AlIn3Ag4Sr2 in P-4m2, Ag_In^0 center (4-fold site), 30-atom supercell
functional: OFR2
density of states within about 0.4 eV of the Fermi level: 0.495 states/eV per atom

BaAu4Bi in F-43m
functional: PBEsol
remark: doubtful
density of states within about 0.4 eV of the Fermi level: 0.328 states/eV per atom

Y2Pt4NiAl3 in P-4m2
functional: vdW-DF2
density of states within about 0.4 eV of the Fermi level: 0.570 states/eV per atom

Pt5Zr3 in P4/mmm
functional: HSE06
density of states within about 0.4 eV of the Fermi level: 0.342 states/eV per atom